Task: estimate the r²SCAN result for W5MoNi2 (space group P-4m2).
Answer: elastic constant C33 573.6 GPa, elastic constant C44 97.85 GPa, Poisson's ratio (Hill average) 0.301, longitudinal speed of sound in a polycrystal 5.382 km/s, transverse speed of sound in a polycrystal 2.869 km/s and elastic Debye temperature 390.9 K

Q: What does GGA-PBEsol give for Sc2Ti2Ge2N (space group I4/mmm, no. 139)?
A: The elastic constant C33 is 246.1 GPa, the elastic constant C44 is 48.97 GPa, the Poisson's ratio (Hill average) is 0.270, the longitudinal speed of sound in a polycrystal is 6.577 km/s, the transverse speed of sound in a polycrystal is 3.692 km/s and the elastic Debye temperature is 485.0 K.

Task: estimate the GGA-PBEsol result for CaRhNiSi2 (space group I-4m2, no. 119).
Answer: elastic constant C33 199.2 GPa, elastic constant C44 79.82 GPa, Poisson's ratio (Hill average) 0.284, longitudinal speed of sound in a polycrystal 6.149 km/s, transverse speed of sound in a polycrystal 3.375 km/s and elastic Debye temperature 448.6 K

Q: What does GGA-PBEsol give for Y5Ag (space group P4/mmm, no. 123)?
A: The elastic constant C33 is 67.29 GPa, the elastic constant C44 is 36.65 GPa, the Poisson's ratio (Hill average) is 0.268, the longitudinal speed of sound in a polycrystal is 3.910 km/s, the transverse speed of sound in a polycrystal is 2.202 km/s and the elastic Debye temperature is 239.0 K.

Q: What does GGA-PBEsol give for Hf4InC2As (space group P-6m2, no. 187)?
A: The elastic constant C33 is 274.5 GPa, the elastic constant C44 is 109.0 GPa, the Poisson's ratio (Hill average) is 0.237, the longitudinal speed of sound in a polycrystal is 4.917 km/s, the transverse speed of sound in a polycrystal is 2.885 km/s and the elastic Debye temperature is 375.2 K.

Q: What does GGA-PBEsol give for Hf3Ru2Ni (space group P4/mmm, no. 123)?
A: The elastic constant C33 is 271.6 GPa, the elastic constant C44 is 73.97 GPa, the Poisson's ratio (Hill average) is 0.322, the longitudinal speed of sound in a polycrystal is 4.674 km/s, the transverse speed of sound in a polycrystal is 2.396 km/s and the elastic Debye temperature is 315.8 K.

Q: What does GGA-PBEsol give for ordered Mg0.2Cd0.2Hg0.6S (space group R3m, no. 160)?
A: The elastic constant C33 is 90.35 GPa, the elastic constant C44 is 14.14 GPa, the Poisson's ratio (Hill average) is 0.374, the longitudinal speed of sound in a polycrystal is 3.670 km/s, the transverse speed of sound in a polycrystal is 1.647 km/s and the elastic Debye temperature is 190.0 K.

Q: What does GGA-PBEsol give for Sc2Pd3Al (space group P-3m1, no. 164)?
A: The elastic constant C33 is 216.3 GPa, the elastic constant C44 is 28.15 GPa, the Poisson's ratio (Hill average) is 0.372, the longitudinal speed of sound in a polycrystal is 5.039 km/s, the transverse speed of sound in a polycrystal is 2.274 km/s and the elastic Debye temperature is 301.4 K.